Computed values

compound; symmetry; case; method; remark; result; experimental value
orthorhombic MgZr3Pt2PdAl2 (110) surface; Amm2, no. 38; 6.9 Å thick film; DFT-PBEsol; -; DOS near EF (about ±0.2 eV) 0.778 states/eV per atom; -
AlB2-type vanadium diboride (10-11) surface; P6/mmm, no. 191; 7.8 Å thick film; DFT-PBEsol; -; WF 4.72 eV; VB2 (P6/mmm): work function 3.95 eV (thermionic constant term, thermionic emission)
trigonal HfNbCN (11-20) surface; P3m1, no. 156; 7.8 Å thick film; hybrid DFT (HSE06); -; computed band gap Eg 0.00 eV; -
Pt3CuAl6; P3m1; -; DFT (LDA); -; DOS near EF (about ±0.4 eV) 0.186 states/eV per atom; -
monoclinic La3Co2Ga3 (010) surface; C2/m, no. 12; 6.5 Å thick film; PBEsol+DMFT; -; "max. long-lived d moment (PM state) 0.137 Bohr magnetons; highest instantaneous on-site magnetic moment of the d electrons 1.403 Bohr magnetons; quasiparticle mass enhancement 1.111"; -
monoclinic ordered In0.2Al0.8P0.2As0.8 (010) surface; Cm, no. 8; 8.1 Å thick film; DFT (r2SCAN); -; electron affinity 4.05 eV; -
monoclinic ordered Mg0.25Cd0.75Te (010) surface; Cm, no. 8; 9.2 Å thick film; hybrid DFT (HSE06); -; ionization potential 6.04 eV; -
hexagonal BaIr2In9; P6/mmm, no. 191; point defect Cd_{In} (10-fold site), 1 in every 18 substituted; hybrid DFT (HSE06); -; DOS near EF (about ±0.4 eV) 0.178 states/eV per atom; -
orthorhombic ScGeSe3; Cmc2_1, no. 36; free-standing 2D crystal, 2-layer; HSEsol; -; DOS near EF (about ±0.2 eV) 0.177 states/eV per atom; -
W4S3Te5; Cm; -; rev-vdW-DF2; -; computed band gap Eg 0.64 eV; -
orthorhombic La2Ru5Si4; Fmmm, no. 69; point defect Au_{Ru} (site 2 of 3), doped with 5% gold; DFT (r2SCAN); -; DOS near EF (about ±0.4 eV) 0.341 states/eV per atom; -
rhombohedral Ir3Zn2 (10-11) surface; R-3m, no. 166; 4.7 Å thick film; hybrid DFT (HSE06); -; WF 4.85 eV; -
monoclinic Pd5Se (100) surface; C2/m, no. 12; 15.4 Å thick film; r2SCAN+SOC; -; DOS near EF (about ±0.2 eV) 0.887 states/eV per atom; -
tetragonal Pd2AuIn2 (100) surface; P4/mbm, no. 127; 3.7 Å thick film; v2-sregTM; -; DOS near EF (about ±0.2 eV) 0.693 states/eV per atom; -
Ba2CaReO6; I4/m; (100) surface, 5.9 Å film; DFT-PBEsol; -; DOS near EF (about ±0.2 eV) 0.464 states/eV per atom; -
rhombohedral Cs2K2CdP2 (11-20) surface; R-3m, no. 166; 14.4 Å thick film; DFT (LDA); -; ionization potential 2.77 eV; -
orthorhombic NbNiB2; Pnma, no. 62; -; SCAN+rVV10; doubtful: the average over energy may be far from the value at the Fermi level itself, and can even change the other way; DOS near EF (about ±0.4 eV) 0.361 states/eV per atom; -
tetragonal LaSc5Zn4 (110) surface; P4/mmm, no. 123; 4.7 Å thick film; hybrid DFT (HSE06); -; computed band gap Eg 0.00 eV; -
orthorhombic Ag2SnSe3 (010) surface; Fdd2, no. 43; 6.4 Å thick film; DFT-PBEsol; -; "⟨dNN⟩ 2.540 Å; distance between the top and bottom atomic planes of the slab 4.786 Å; smallest interatomic separation 2.511 Å"; -
tetragonal LiBaOH; P4/nmm, no. 129; neutral point defect V_{H}, 32-atom supercell, elemental reference states; DFT (r2SCAN); -; formation enthalpy 1.32 eV; -
AgInGeS4; I-4; Zn substituting for In, 1 in 5; DFT-PBEsol; -; "computed maximum bandgap in the neighbourhood of the Fermi energy 1.568 eV; computed occupied-unoccupied gap 0.000 eV"; -
hexagonal MgGd3AlS7; P6_3, no. 173; neutral point defect Al_{i}, 24 atoms/cell; HISS; -; "computed maximum bandgap in the neighbourhood of the Fermi energy 2.208 eV; computed occupied-unoccupied gap 0.327 eV; total spin magnetic moment of the cell 43 Bohr magnetons; largest on-site spin moment 7.248 Bohr magnetons"; -
SrLaSi4; I-4m2; neutral Sr interstitial, 30-atom cell; hybrid DFT (HSE06); -; DOS near EF (about ±0.4 eV) 0.289 states/eV per atom; -
trigonal SrPb2Te3 (11-20) surface; P-3m1, no. 164; 4.6 Å thick film; HLE16; -; computed band gap Eg 2.54 eV; -
Ba2MgCu3As4; P-4m2; neutral As vacancy (site 3 of 3), 30-atom cell; hybrid DFT (HSE06); -; DOS near EF (about ±0.4 eV) 0.101 states/eV per atom; -
tetragonal La4SnSe3 (100) surface; I4/mmm, no. 139; 15.4 Å thick film; r2SCAN+SOC; -; DOS near EF (about ±0.2 eV) 0.462 states/eV per atom; -
trigonal CsRb2Na15As6; P31m, no. 157; -; r2SCAN+rVV10; -; volume 28.7 Å^3/atom; -
cubic AuSb (110) surface; Fm-3m, no. 225; 4.0 Å thick film; hybrid DFT (HSE06); -; computed band gap Eg 0.00 eV; -
Zr5Sb3Se; P63/mcm; N substituting for Se, 1 in 4; DFT (r2SCAN); -; DOS near EF (about ±0.4 eV) 0.523 states/eV per atom; -
rhombohedral SrLa3Rh8; R3m, no. 160; -; DFT-PBEsol; -; DOS near EF (about ±0.4 eV) 0.823 states/eV per atom; -
monoclinic CaAuBiSe3 (010) surface; P2_1/m, no. 11; 8.1 Å thick film; hybrid DFT (HSE06); -; electron affinity 3.64 eV; -
TlMnAsI6; P312; neutral Mn interstitial, 27-atom cell, from the pure elements; DFT (r2SCAN); -; formation enthalpy -0.62 eV; -